Mg5Ta3N8 (space group R-3m) by r2SCAN meta-GGA → lowest plasma energy Ep over electric-field directions 2.70 eV, second-highest principal plasma energy divided by the highest 1, planar-surface αs 69 %, light transmittance τv of a layer of thickness 10 nm under daylight illumination 78 %, plasmonic quality factor −ε1/ε2 at 633 nm 0.00, reflectance R at λ = 633 nm 17 %
Sr2MgReO6 (space group C2/m) by r2SCAN meta-GGA → lowest plasma energy Ep over electric-field directions 1.42 eV, second-highest principal plasma energy divided by the highest 0.88, planar-surface αs 80 %, light transmittance τv of a layer of thickness 10 nm under daylight illumination 95 %, plasmonic quality factor −ε1/ε2 at 633 nm 0.00, reflectance R at λ = 633 nm 12 %
CuSn4S8 (space group F-43m) by r2SCAN meta-GGA → lowest plasma energy Ep over electric-field directions 2.62 eV, second-highest principal plasma energy divided by the highest 1, planar-surface αs 73 %, light transmittance τv of a layer of thickness 10 nm under daylight illumination 68 %, plasmonic quality factor −ε1/ε2 at 633 nm 0.00, reflectance R at λ = 633 nm 23 %
LaB2C2 (space group P4/mbm) by r2SCAN meta-GGA → lowest plasma energy Ep over electric-field directions 3.60 eV, second-highest principal plasma energy divided by the highest 1, planar-surface αs 57 %, light transmittance τv of a layer of thickness 10 nm under daylight illumination 61 %, plasmonic quality factor −ε1/ε2 at 633 nm 0.00, reflectance R at λ = 633 nm 26 %